## Zn₇BeS₅Se₃ (P3m1)
PBEsol results
volume: 19.7 A^3/atom

## NbTa₂Si₃C₆ (P3m1)
HSE06 results
volume: 12.2 A^3/atom

## Cs3RbK2Au3Cl3 (Cm)
r²SCAN results
volume: 40.2 A^3/atom

## Hf₃Te₂SH₃Br₃ (Cm)
HSE06+D3 results
volume: 20.0 A^3/atom